Calculated properties

1. addition of NH3 to [Zn(NH3)5]²⁺ to form [Zn(NH3)6]²⁺ in aqueous solution: r2SCAN-D4/SMD//B3LYP-D4 with 12 explicit outer waters (remark: the same calculation in ωB97M-V/SMD missed its lab check; the method's mean absolute error on like measurements is 1.9 log units) log₁₀ K_bind (25 °C) -2.0
2. [Zn(H2O)6]²⁺ + CHO2⁻ = [Zn(CHO2)(H2O)5]⁺ + H2O (aqueous), ligand, in any protonation state: formate: PBE0-D3(BJ)/SMD//B3LYP-D4 with no outer waters (remark: the same calculation in ωB97M-V/SMD missed its lab check; the method's mean absolute error on like measurements is 8.8 log units) log₁₀ K_bind (25 °C) 6.1
3. the aqueous equilibrium [Cr(H2O)6]³⁺ + C6H4N3⁻ ⇌ [Cr(C6H5N3)(OH)(H2O)4]²⁺ + H2O, ligand, in any protonation state: benzotriazole: LC-ωPBE-D3(BJ)/SMD//B3LYP-D4 with no outer waters (remark: the same calculation in ωB97M-V/SMD missed its lab check; the method's mean absolute error on like measurements is 8.8 log units) log₁₀ K_bind (25 °C) 19.7
4. [YF3(H2O)4] + F⁻ = [YF4(H2O)3]⁻ + H2O in water: ωB97M-V/SMD//B3LYP-D4 with 12 explicit outer waters plus a DLPNO-CCSD(T) correction found without them (remark: the same calculation in ωB97M-V/SMD missed its lab check; the method's mean absolute error on like measurements is 2.3 log units) log₁₀ K_bind (25 °C) 3.1
5. formation of [Zn(C2H4NO2)(H2O)4]⁺ from [Zn(H2O)6]²⁺ and C2H4NO2⁻ with release of 2 H2O in aqueous solution, ligand, in any protonation state: acetohydroxamate: r2SCAN-D4/SMD//B3LYP-D4 with no outer waters (remark: the same calculation in ωB97M-V/SMD missed its lab check; the method's mean absolute error on like measurements is 8.8 log units) log₁₀ K_bind (25 °C) 16.3
6. [Ga(C2H3O2)(H2O)5]²⁺ + C2H3O2⁻ = [Ga(C2H3O2)2(H2O)4]⁺ + H2O (aqueous), ligand, in any protonation state: acetate: PBE0-D3(BJ)/SMD//B3LYP-D4 with no outer waters (remark: the same calculation in ωB97M-V/SMD missed its lab check; the method's mean absolute error on like measurements is 8.8 log units) log₁₀ K_bind (25 °C) 12.2
7. complexation equilibrium Cu(H2O)4⁺ + N2H4 = Cu(N2H4)(H2O)3⁺ + H2O in aqueous medium, ligand, in any protonation state: hydrazine: ωB97M-V/SMD//B3LYP-D4 with 12 explicit outer waters (remark: this method missed its lab check; the method's mean absolute error on like measurements is 1.8 log units) log₁₀ K_bind (25 °C) 5.9, standard-state reaction Gibbs free energy (25 °C) -33.5 kJ/mol
8. complexation equilibrium [Fe(H2O)6]²⁺(aq) + C6H5O7³⁻(aq) ⇌ [Fe(C6H5O7)(H2O)3]⁻(aq) + 3 H2O, ligand, in any protonation state: citrate: PBE0-D3(BJ)/SMD//B3LYP-D4 with 12 explicit outer waters (remark: the same calculation in ωB97M-V/SMD missed its lab check; the method's mean absolute error on like measurements is 2.2 log units) log₁₀ K_bind (25 °C) 13.9
9. aqueous complexation reaction [FeF(H2O)5]⁺ + F⁻ = [FeF2(H2O)4]⁰ + H2O: ωB97M-V/SMD//B3LYP-D4 with 12 explicit outer waters (remark: this method missed its lab check; the method's mean absolute error on like measurements is 1.8 log units) log₁₀ K_bind (25 °C) 0.4, standard-state reaction Gibbs free energy (25 °C) -2.3 kJ/mol
10. [Pt(H2O)4]²⁺ + C3H3N2⁻ = [Pt(C3H4N2)(OH)(H2O)2]⁺ + H2O (aqueous), ligand, in any protonation state: pyrazole: ωB97M-V/SMD//B3LYP-D4 with 12 explicit outer waters (remark: this method missed its lab check; the method's mean absolute error on like measurements is 1.8 log units) log₁₀ K_bind (25 °C) 20.5, standard-state reaction Gibbs free energy (25 °C) -117.0 kJ/mol
11. [Sn(H2O)5]²⁺ + HPO4²⁻ = [Sn(HPO4)(H2O)3] + 2 H2O (aqueous), ligand, in any protonation state: phosphate: ωB97M-V/SMD//B3LYP-D4 with 12 explicit outer waters plus a DLPNO-CCSD(T) correction found without them (remark: the same calculation in ωB97M-V/SMD missed its lab check; the method's mean absolute error on like measurements is 2.3 log units) log₁₀ K_bind (25 °C) 6.0
12. [AgI(H2O)] + I⁻ = [AgI2]⁻ + H2O in water: LC-ωPBE-D3(BJ)/SMD//B3LYP-D4 with no outer waters (remark: the same calculation in ωB97M-V/SMD missed its lab check; the method's mean absolute error on like measurements is 8.8 log units) log₁₀ K_bind (25 °C) 10.3
13. the aqueous equilibrium [Mg(H2O)6]²⁺ + C5H7O2⁻ ⇌ [Mg(C5H7O2)(H2O)4]⁺ + 2 H2O, ligand, in any protonation state: acetylacetonate: r2SCAN-D4/SMD//B3LYP-D4 with no outer waters (remark: the same calculation in ωB97M-V/SMD missed its lab check; the method's mean absolute error on like measurements is 8.8 log units) log₁₀ K_bind (25 °C) 11.9
14. [Fe(H2O)6]³⁺(aq) + CH5N(aq) ⇌ [Fe(CH5N)(H2O)5]³⁺(aq) + H2O, ligand, in any protonation state: methylamine: LC-ωPBE-D3(BJ)/SMD//B3LYP-D4 with no outer waters (remark: the same calculation in ωB97M-V/SMD missed its lab check; the method's mean absolute error on like measurements is 8.8 log units) log₁₀ K_bind (25 °C) 8.0
15. complexation equilibrium [GeCl5(H2O)]⁻(aq) + Cl⁻(aq) ⇌ [GeCl6]²⁻(aq) + H2O: ωB97M-V/C-PCM//B3LYP-D4 with no outer waters (remark: the same calculation in ωB97M-V/SMD missed its lab check) log₁₀ K_bind (25 °C) 1.3
16. reaction [Mn(NH3)2(H2O)4]²⁺ + NH3 ⇌ [Mn(NH3)3(H2O)3]²⁺ + H2O in aqueous solution: ωB97M-V/SMD//B3LYP-D4 with no outer waters (remark: this method missed its lab check; the method's mean absolute error on like measurements is 8.1 log units) log₁₀ K_bind (25 °C) 2.2, standard-state reaction Gibbs free energy (25 °C) -12.7 kJ/mol
17. complexation equilibrium [CrCl4(H2O)2]⁻(aq) + Cl⁻(aq) ⇌ [CrCl5(H2O)]²⁻(aq) + H2O: PBE0-D3(BJ)/SMD//B3LYP-D4 with 12 explicit outer waters (remark: the same calculation in ωB97M-V/SMD missed its lab check; the method's mean absolute error on like measurements is 2.2 log units) log₁₀ K_bind (25 °C) -7.9
18. inner-sphere complexation of [HfF2(H2O)6]²⁺ with F⁻ in water to give [HfF3(H2O)5]⁺ and H2O: ωB97M-V/SMD//B3LYP-D4 with 12 explicit outer waters plus a DLPNO-CCSD(T) correction found without them (remark: the same calculation in ωB97M-V/SMD missed its lab check; the method's mean absolute error on like measurements is 2.3 log units) log₁₀ K_bind (25 °C) 9.9
19. [In(NH2OH)(H2O)5]³⁺(aq) + NH2OH(aq) ⇌ [In(NH2OH)2(H2O)4]³⁺(aq) + H2O, ligand, in any protonation state: hydroxylamine: ωB97M-V/C-PCM//B3LYP-D4 with no outer waters (remark: the same calculation in ωB97M-V/SMD missed its lab check) log₁₀ K_bind (25 °C) 5.3
20. the aqueous equilibrium [MoCl5(H2O)] + Cl⁻ ⇌ [MoCl6]⁻ + H2O: LC-ωPBE-D3(BJ)/SMD//B3LYP-D4 with no outer waters (remark: the same calculation in ωB97M-V/SMD missed its lab check; the method's mean absolute error on like measurements is 8.8 log units) log₁₀ K_bind (25 °C) 10.8
21. complexation equilibrium Cu(H2O)4⁺ + CH4N2S = Cu(CH4N2S)(H2O)3⁺ + H2O in aqueous medium, ligand, in any protonation state: thiourea: PBE0-D3(BJ)/SMD//B3LYP-D4 with 12 explicit outer waters (remark: the same calculation in ωB97M-V/SMD missed its lab check; the method's mean absolute error on like measurements is 2.2 log units; a structure keeps a stray imaginary mode) log₁₀ K_bind (25 °C) 8.3
22. aqueous-phase conversion of [Fe(H2O)6]³⁺ to [FeBr(H2O)5]²⁺ by coordination of Br⁻ and loss of H2O: ωB97M-V/SMD//B3LYP-D4 with no outer waters (remark: this method missed its lab check; the method's mean absolute error on like measurements is 8.1 log units) log₁₀ K_bind (25 °C) 10.9, standard-state reaction Gibbs free energy (25 °C) -62.0 kJ/mol
23. the aqueous equilibrium [Zn(H2O)6]²⁺ + CH3O3S⁻ ⇌ [Zn(CH3O3S)(H2O)5]⁺ + H2O, ligand, in any protonation state: methanesulfonate: LC-ωPBE-D3(BJ)/SMD//B3LYP-D4 with no outer waters (remark: the same calculation in ωB97M-V/SMD missed its lab check; the method's mean absolute error on like measurements is 8.8 log units) log₁₀ K_bind (25 °C) 1.4
24. aqueous-phase conversion of [La(H2O)9]³⁺ to [LaF(H2O)8]²⁺ by coordination of F⁻ and loss of H2O: PBE0-D3(BJ)/SMD//B3LYP-D4 with 12 explicit outer waters (remark: the same calculation in ωB97M-V/SMD missed its lab check; the method's mean absolute error on like measurements is 2.2 log units) log₁₀ K_bind (25 °C) 3.2